Computed values

Q: What does r²SCAN molecular dynamics give for the carbon recoil atom in hexagonal silicon carbide (P63mc, No. 186) (4H polytype, single trajectory of a 32.6 eV PKA on one of the inequivalent sites, coordinated by 4 Si, 192-atom supercell at 0 K, recoil direction about 3° from [10-10] and 59° from the direction to a bonded neighbor, impact parameter 0.7 Å with the Si atom 3.5 Å ahead)?
A: The time of maximum potential energy is 36.7 fs, the PKA displacement at the potential energy maximum is 4.34 Å, the minimum C–C distance reached in the cell is 1.19 Å, the shortest C-Si interatomic distance in the supercell during the trajectory is 1.29 Å and the minimum Si–Si distance reached in the cell is 2.18 Å.